Computed values

Within DD-r²SCAN, C on Si's site next to interstitial Na in diamond cubic Si (Fd-3m) (net spin 0 μB at charge +1 and 1 μB at charge 0) (remark: a lower electronic state was found; one charge is never the lowest (negative U); the pair isn't bound at some charges; one vibration describes it poorly; such values missed their lab check) is found to have a HR factor, q = +1, starting at the q = 0 geometry of 25, an effective mode energy in charge state +1, one-dimensional +1/0 configuration coordinate of 39 meV and an effective mode energy in charge state 0, one-dimensional +1/0 configuration coordinate of 18 meV.